DFT results

compound, case, method, remark, result
K + Cd system (two neutral atoms in free space), "lowest electronic state found, classical scattering by the repulsive part of the potential, by centre-of-mass energy", scalar-relativistic PBE0, not checked against measurements, momentum-transfer cross section (at 100 eV) 4.32 Å²; momentum-transfer cross section (at 300 eV) 2.55 Å²; momentum-transfer cross section (at 1000 eV) 1.36 Å²; momentum-transfer cross section (at 3000 eV) 0.675 Å²
Ge + Ta system (two neutral atoms in free space), "lowest electronic state found, classical scattering by the repulsive part of the potential, by centre-of-mass energy", scalar-relativistic LDA, not checked against measurements, momentum-transfer cross section (at 100 eV) 4.50 Å²; momentum-transfer cross section (at 300 eV) 2.90 Å²; momentum-transfer cross section (at 1000 eV) 1.65 Å²; momentum-transfer cross section (at 3000 eV) 0.931 Å²
an isolated pair of neutral P and Tl atoms, "lowest electronic state found, classical scattering by the repulsive part of the potential, by centre-of-mass energy", scalar-relativistic CCSD(T), not checked against measurements, momentum-transfer cross section (at 100 eV) 4.23 Å²; momentum-transfer cross section (at 300 eV) 2.64 Å²; momentum-transfer cross section (at 1000 eV) 1.42 Å²
O + Cs system (two neutral atoms in free space), "lowest electronic state found, classical scattering by the repulsive part of the potential, by centre-of-mass energy", scalar-relativistic PBE0, not checked against measurements, momentum-transfer cross section (at 100 eV) 3.17 Å²; momentum-transfer cross section (at 300 eV) 1.93 Å²; momentum-transfer cross section (at 1000 eV) 0.934 Å²; momentum-transfer cross section (at 3000 eV) 0.428 Å²
Rb + Pt system (two neutral atoms in free space), "lowest electronic state found, classical scattering by the repulsive part of the potential, by centre-of-mass energy", scalar-relativistic PBE0, not checked against measurements, momentum-transfer cross section (at 100 eV) 4.99 Å²; momentum-transfer cross section (at 300 eV) 3.30 Å²; momentum-transfer cross section (at 1000 eV) 1.91 Å²; momentum-transfer cross section (at 3000 eV) 1.05 Å²
Hg + Bi system (two neutral atoms in free space), "lowest electronic state found, classical scattering by the repulsive part of the potential, by centre-of-mass energy", scalar-relativistic Hartree-Fock, not checked against measurements, momentum-transfer cross section (at 100 eV) 6.40 Å²; momentum-transfer cross section (at 300 eV) 4.28 Å²; momentum-transfer cross section (at 1000 eV) 2.53 Å²; momentum-transfer cross section (at 3000 eV) 1.45 Å²
Br + Tc system (two neutral atoms in free space), "lowest electronic state found, classical scattering by the repulsive part of the potential, by centre-of-mass energy", scalar-relativistic CCSD(T), not checked against measurements, momentum-transfer cross section (at 100 eV) 4.64 Å²; momentum-transfer cross section (at 300 eV) 2.96 Å²; momentum-transfer cross section (at 1000 eV) 1.59 Å²; momentum-transfer cross section (at 3000 eV) 0.836 Å²
Ne + Sb system (two neutral atoms in free space), "lowest electronic state found, classical scattering by the repulsive part of the potential, by centre-of-mass energy", scalar-relativistic Hartree-Fock, not checked against measurements, momentum-transfer cross section (at 100 eV) 3.48 Å²; momentum-transfer cross section (at 300 eV) 2.11 Å²; momentum-transfer cross section (at 1000 eV) 1.02 Å²; momentum-transfer cross section (at 3000 eV) 0.479 Å²
an isolated pair of neutral Cd and Lu atoms, "lowest electronic state found, classical scattering by the repulsive part of the potential, by centre-of-mass energy", scalar-relativistic LDA, not checked against measurements, momentum-transfer cross section (at 100 eV) 5.19 Å²; momentum-transfer cross section (at 300 eV) 3.34 Å²; momentum-transfer cross section (at 1000 eV) 1.95 Å²; momentum-transfer cross section (at 3000 eV) 1.11 Å²
Sb + La system (two neutral atoms in free space), "lowest electronic state found, classical scattering by the repulsive part of the potential, by centre-of-mass energy", scalar-relativistic LDA, not checked against measurements, momentum-transfer cross section (at 100 eV) 6.14 Å²; momentum-transfer cross section (at 300 eV) 3.82 Å²; momentum-transfer cross section (at 1000 eV) 2.12 Å²; momentum-transfer cross section (at 3000 eV) 1.13 Å²
Li + Br system (two neutral atoms in free space), "lowest electronic state found, classical scattering by the repulsive part of the potential, by centre-of-mass energy", scalar-relativistic CCSD(T), not checked against measurements, momentum-transfer cross section (at 100 eV) 1.87 Å²; momentum-transfer cross section (at 300 eV) 0.938 Å²; momentum-transfer cross section (at 1000 eV) 0.376 Å²
an isolated pair of neutral Cl and Re atoms, "lowest electronic state found, classical scattering by the repulsive part of the potential, by centre-of-mass energy", scalar-relativistic MP2, not checked against measurements, momentum-transfer cross section (at 100 eV) 4.06 Å²; momentum-transfer cross section (at 300 eV) 2.56 Å²; momentum-transfer cross section (at 1000 eV) 1.38 Å²; momentum-transfer cross section (at 3000 eV) 0.712 Å²